In experiments on AgInS2 (I-42d), the density is 5 g/cm³ (chalcopyrite, X-ray) and a = 5.828, c = 11.19 Å (chalcopyrite, L.T., 298 K).
Q: What does GGA-PBE give for chalcopyrite AgInS2 in I-42d, no. 122?
A: The volumetric mass density is 4.720 g/cm³, the mean nearest-neighbour (NN) spacing is 2.525 Å, the unit-cell edge length a is 5.926 Å, the c lattice constant is 11.49 Å and the average nearest-neighbor distance at the 4-coordinate S site is 2.541 Å.

Task: estimate the DFT-LDA result for RhRu5 in P-6m2, no. 187.
Answer: volume per atom 13 Å³/atom